Simulation summary

## Ca₄SbBr₅ (C2/m, monoclinic)
r²SCAN+rVV10 results
electron mass (along b): 0.28 m_e
electron mass (along c): 0.41 m_e
electron mass (normal to the bc plane): 9.5 m_e

## PuSc₂Li₃Te₆ (C2/m, monoclinic)
r²SCAN+rVV10 results
electron mass (at 9° from a): 6.2 m_e
electron mass (along b): 10 m_e
electron mass (at 9° from the normal to the ab plane): 24 m_e

## C10H9F2N3O (P-1)
r²SCAN+rVV10 results
electron mass (at 8° from a): 2.8 m_e
electron mass (at 12° from [01−1]): 6.6 m_e
electron mass (at 10° from [011]): 41 m_e

## V₄ThO₁₂ (I4₁/acd, tetragonal)
r²SCAN results
electron mass (in the ab plane): 4.4 m_e

## AgGaI3Br (P1)
r²SCAN+rVV10 results
electron mass (at 4° from [1−10]): 0.62 m_e
electron mass (at 5° from [110]): 0.89 m_e
electron mass (normal to the ab plane): 1.5 m_e

## AuAgF₇ (Pnma, orthorhombic)
r²SCAN results
electron mass (along a): 1.3 m_e
electron mass (along b): 14 m_e
electron mass (along c): 19 m_e

## CeAsO3 (P21/c)
r²SCAN+U results
electron mass (along b): 27 m_e
electron mass (along c): 48 m_e

## Au₂GeTe₂ (P2₁/c, monoclinic)
r²SCAN+rVV10 results
electron mass (at 16° from the normal to the ab plane): 0.34 m_e
electron mass (along b): 0.52 m_e
electron mass (at 16° from a): 0.65 m_e